DFT results

- inward F diffusion at Mo(111), 1.9 F/nm², most stable surface site → most stable subsurface site within the top 2.15 Å: RPBE + harmonic transition-state theory on rescaled rev-vdW-DF2 geometries and vibrations (remark: not checked against measurements) lg(k/s⁻¹) at 200 °C -49.3, lg(k/s⁻¹) at 300 °C -38.5, lg(k/s⁻¹) at 400 °C -30.9
- outward B diffusion at Ti$_5$Si$_3$(0001) (Si/Ti termination), boron at 2.1 atoms per nm², moving from its lowest energy minimum at depths of 2.15 to 4.3 Å to its lowest at depths up to 2.15 Å: rev-vdW-DF2 + harmonic transition-state theory (remark: not checked against measurements) lg(k/s⁻¹) at 200 °C -20.1, lg(k/s⁻¹) at 300 °C -14.3, lg(k/s⁻¹) at 400 °C -10.2